CNH* on Al/Ir-terminated IrAl(110) was studied in rev-vdW-DF2, where its total net Bader charge summed over the adsorbate atoms equals -0.12 e, its work-function difference between the surface with and without the adsorbate, one adsorbate per 1.02 nm² equals -0.64 eV and its highest harmonic wavenumber of the adsorbate equals 3589 cm^-1.

SiH3SiHSiH3 on Si-terminated C54 TiSi2(111) with 17.6 preadsorbed Ti atoms per nm² (1.36 nm² surface supercell) was studied in rev-vdW-DF2 (remark: an adsorbed state may be short-lived), where its total net Bader charge summed over the adsorbate atoms equals -1.35 e, its change in work function due to adsorption equals 0.10 eV and its highest harmonic wavenumber of the adsorbate equals 2145 cm^-1.

HCHO adsorbed at the hydroxylated (001) surface of anatase TiO2, with a terminal OH density of 4.7 nm⁻² (not dissociated, surface concentration 0.78E14 cm-2) was studied in r2SCAN+rVV10 (remark: the real surface's reconstruction is left out; at best metastable, as a reacted form is lower in r2SCAN+rVV10), where its q_ads (Bader, net) equals 0.03 e and its ΔE_vac on adsorption equals -0.18 eV.

HF on Mo(321) with 7.2 preadsorbed F atoms per nm² (1.11 nm² surface supercell) was studied in rev-vdW-DF2 (remark: an adsorbed state may be short-lived), where its total net Bader charge summed over the adsorbate atoms equals -0.02 e, its change in work function due to adsorption equals -0.18 eV and its highest harmonic wavenumber of the adsorbate equals 3308 cm^-1.